{"formula": "bare W(110) slab", "case": "Mo(CO)6 adsorbed on a full inhibitor layer of octylphosphonic acid (bound by OctPO3H2 → PC8H18O3* + ½ H2; 5.4 per nm²), less one molecule per cell,, 1.48 nm² cell, gas at 10 Pa", "xc": "transition-state theory on r2SCAN+rVV10", "remark": "not checked against measurements; the reference layer relaxed to a lower form; with estimated vibrations", "log10 of the equilibrium fractional coverage by the intact molecule, ignoring reactions (250 °C)": -8.2}